As4Se5 [P21/m], at 6 GPa by HSE06+D3(BJ) → theoretical minimum vertical band gap 1.514 eV
Mg2SnZnO4 [#25] by RS-DDH → theoretical minimum vertical band gap 2.720 eV
Y2O2ClI [#99] by mBEEF → volume per atom 22.6 Å³ per atom
ordered Sn1.5Si1.5Pb [#156] by PBEsol → C44 21.19 GPa, ν (Hill average) 0.278, longitudinal wave speed c_L in a polycrystal 3.715 km/s, polycrystalline transverse sound velocity 2.062 km/s, Debye temperature Θ_D from the average sound velocity 219.8 K
La3Y3InGa2Ge3 [C2], -3% biaxial strain in the (001) plane by PET-OMat-S (machine-learned potential) → volume per atom 25.3 Å³ per atom
ordered Zr0.25Ti0.75Si [#8], uniaxial strain ∥ [100]: +2% by PBEsol → average DOS within approximately ±0.2 eV of the Fermi level 0.373 states/eV per atom, E(ε) − E(0) 2.997 meV atom⁻¹, uniaxial stress σ (positive in tension) 3.146 GPa
ReMo2S3Se2Te [Cm] by vdW-DF3-opt1 → formation energy per atom -0.60 eV per atom
TiNi4 [#87] by PBEsol (remark: without LO-TO splitting) → highest-frequency Γ mode without LO–TO splitting 261 cm⁻¹
chalcopyrite MgSiN2 by r2SCAN → lowest ω_opt(Γ) (< 0 if imaginary) 301.4 cm⁻¹, direction-averaged optical dielectric constant 4.156, long-wavelength index of refraction (isotropic average) 2.039, extraordinary minus ordinary refractive index 0.065
Cd2Zn5O7 [#160] by r2SCAN (remark: doubtful: two programs disagree under PBEsol) → Tr(κ_L)/3 at room temperature 11.04 W m⁻¹ K⁻¹, lattice contribution to the thermal conductivity normal to the c axis at room temperature 13.80 W m⁻¹ K⁻¹, c-axis lattice thermal conductivity at room temperature 5.520 W m⁻¹ K⁻¹, κ_l,avg (300 K, no isotope scattering) 11.64 W m⁻¹ K⁻¹
Sr5MgS6 [C2/m] by PBEsol → volume per atom 25.1 Å³ per atom
ordered Si2.5Ge1.5C [#160], under 4 GPa by r2SCAN → a 3.526 Å, lattice parameter c 44.47 Å, crystal density 3.978 g/cm³, ⟨d_NN⟩ 2.083 Å, shortest Ge–neighbor distance in the first coordination shell 2.261 Å, longest Ge–neighbour distance in the first coordination sphere 2.347 Å
MgScCo3Ni [#160] by PBEsol → formation energy per atom -0.26 eV per atom
InSbS3 [#12], -0.5% equibiaxial strain in (100) by PET-MAD-S 1.6+D3(BJ) (machine-learned potential) (remark: without LO-TO splitting) → highest-frequency Γ mode without LO–TO splitting 327 cm⁻¹
NbAs2 [#12], +0.5% equibiaxial strain in (001) by PET-OMat-S+D3(BJ) (machine-learned potential) → lowest ω_opt(Γ) (< 0 if imaginary) 126.2 cm⁻¹
Mg2SiGeAs4 [#82] by AM05 → formation energy per atom -0.26 eV per atom
Li3NbO4 [#139], -1.5% equibiaxial strain in (110) by r2SCAN → a 4.090 Å, lattice parameter c 8.327 Å, crystal density 4.238 g/cm³, ⟨d_NN⟩ 1.996 Å, shortest O–neighbor distance in the first coordination shell 1.908 Å, longest O–neighbour distance in the first coordination sphere 2.255 Å
Pb3HgSTe3 [#38] by optB86b-vdW (remark: doubtful: it includes the strain energy of another functional's geometry) → formation energy per atom -0.33 eV per atom
Au2In2CuSb [#160] by r2SCAN → formation energy per atom -0.09 eV per atom
W2VB4 [#71] by RPA@r²SCAN → formation energy per atom -0.50 eV per atom
TiV2C2 [#71] by LDA → average DOS within approximately ±0.2 eV of the Fermi level 0.393 states/eV per atom
ordered Sc0.5In0.5N [#115] by HSE06 → theoretical bandgap energy 2.33 eV
RbCsMgBrCl3 [#107], +3% equibiaxial strain in (001), other strain components zero by r2SCAN → theoretical bandgap energy 5.09 eV
VNb3C2N2 [P3m1] by SevenNet-0 (machine-learned potential) (remark: without LO-TO splitting) → highest-frequency Γ mode without LO–TO splitting 694 cm⁻¹